At the HSE06 hybrid DFT level, W5Al in P4/mmm shows a D(E) averaged from about 0.2 eV below to about 0.2 eV above EF of 0.639 states/eV per atom. At the DFT (PBEsol) level, AgAcPH in P4/nmm, No. 129 (+1.2% shear, axes [100] and [001]) shows a D(E) averaged from about 0.2 eV below to about 0.2 eV above EF of 0.029 states/eV per atom, a strain energy per atom of 0.502 meV atom⁻¹ and a shear stress of 0.740 GPa.